formula	space group	system	theory	result
MgZn6Se5Te2	R3m	-1.6% biaxial strain in the (0001) plane	PET-OMAD-S (machine-learned potential)	volume 24.0 Å³/atom
Cs2KInF4	Cm, no. 8	-	AM05	theoretical band gap 3.16 eV